At the r2SCAN level, CaRhPdSi (Cmcm) shows a volume of 18.2 Å³/atom.